We ran transition-state theory on ωB97M-V//r²SCAN+rVV10 (no better than guessing on published processes) on the initial uptake of SiH2I2 after the inhibitor (dimethylamino)trimethylsilane (100 Pa; a full layer wherever it stays) on Si(100)-(2×1), with one H on each dimer atom versus methylated amorphous SiO2 (a model of SiOCH), with 2.8 Si-CH3 and 1.4 OH per nm² (precursor pressure of 10 Pa) (remark: r2SCAN+rVV10 missed its lab check on sticking probabilities; first steps on ideal surfaces, not a film's selectivity; one patch of a glass that a learned potential made; the limits are for a further step that takes 1 s or no time; the slab may have a lower form; this approach missed its lab check on selectivity; uptake on H-terminated Si is rough; uptake on SiOCH may be too low) and found that its lower limit of log10 of the uptake rate on H-terminated Si over that on SiOCH (250 °C) is -2.8, its lower limit of log10 of the uptake rate on H-terminated Si over that on SiOCH (400 °C) is -1.9, its lower limit of log10 of the uptake rate on H-terminated Si over that on SiOCH (550 °C) is -1.4, its upper limit of log10 of the uptake rate on H-terminated Si over that on SiOCH (250 °C) is -1.3, its upper limit of log10 of the uptake rate on H-terminated Si over that on SiOCH (400 °C) is -0.8 and its upper limit of log10 of the uptake rate on H-terminated Si over that on SiOCH (550 °C) is -0.4.